Calculated properties

When GaAlB₂N₄ in Amm2, no. 38 is calculated with PBEsol on HSE06 bands + SOC, the 300 K electron mobility averaged over x, y and z is 287.2 cm² V⁻¹ s⁻¹ and the hole mobility μ_h at 300 K (averaged over directions) is 151.5 cm² V⁻¹ s⁻¹.
We ran GGA-PBEsol on TiWCu₂Ge₄ in P4mm, no. 99 (remark: doubtful) and found that its intrinsic resistivity at 300 K is 118.2 μΩ-cm.
When CaMnF6 in R-3 (-1.5% uniaxial strain along [0001]) is calculated with SevenNet-l3i5 (machine-learned potential), the lowest zone-center optical phonon frequency (negative if imaginary) is 44.05 cm-1.
We ran GGA-PBEsol on Y₂O₃ (yttrium sesquioxide) in P6₃/mmc, no. 194 and found that its lowest zone-center optical phonon frequency (negative if imaginary) is -47.91 cm-1.
When Ti₂TaW₂N₅ in P3m1, no. 156 is calculated with r²SCAN, the phonon resistivity ρ_ph perpendicular to c at T = 300 K is 49.04 μΩ-cm, the phonon-limited resistivity along the c axis at 300 K is 331.6 μΩ-cm, the electron-phonon coupling constant λ is 0.445 and the electron mean free path λ (300 K) is 3.475 nm.
We ran DFT-LDA on Sc3Co2Ga in P4/mmm (-3.6% uniaxial strain along [001]) and found that its density of states within about 0.2 eV of the Fermi energy is 0.628 states/eV per atom, its spin polarization near the Fermi level is 5.82 % and its maximum site-projected spin moment is 0.353 Bohr magnetons.
We ran PET-OMat-S (machine-learned potential) on CoGe2 in Cmce (+0.75% biaxial strain in the (001) plane) and found that its lowest zone-center optical phonon frequency (negative if imaginary) is 104.6 cm-1.
When ZnSc₂InN in P4/mmm, no. 123 (in the MgSc₂InN lattice) is calculated with GGA-PBEsol, the density of states within about 0.2 eV of the Fermi energy is 0.376 states/eV per atom, the Drude ħω_p (ab-plane component) is 3.549 eV, the direction-averaged ρλ is 21.82 10⁻¹⁶ Ω m² and the resistivity–mean free path product in the basal plane is 19.84 10⁻¹⁶ Ω m².
We ran GGA-PBEsol on BeCd₂ZnTe₄ in R3m, no. 160 and found that its lowest zone-center optical phonon frequency (negative if imaginary) is 24.47 cm-1.
We ran HSE on K₂AgI₂Br in Immm, no. 71 (in the K₂NaI₂Br lattice) and found that its computed E_g (direct) is 3.420 eV.
When Zn₂SnS₂Se in P3m1, no. 156 is calculated with HSEsol, the average electron effective mass is 0.20 m_0.
When Sr₂Zn₃Al₄Si in P4̄m2, no. 115 is calculated with r²SCAN, the ΔE_f is -0.30 eV/atom.
When Ti₇GaN₂ in Fm3̄m, no. 225 is calculated with SevenNet-0 (machine-learned potential), the polycrystalline longitudinal sound velocity is 6.234 km/s, the v_t (polycrystal) is 3.263 km/s and the Debye characteristic temperature from elastic data is 447.8 K.
When In₃Ga₂Sb₅ in I4̄m2, no. 119 is calculated with r²SCANh, the computed E_g (direct) is 0.418 eV.
When Sr₃GeN₃ in R3̄, no. 148 is calculated with M11, the computed E_g (direct) is 4.711 eV.
When TiTe₃ (titanium tritelluride) in P4/mmm, no. 123 is calculated with MS-PBEl, the net magnetic moment μ is 0.50 μB/atom.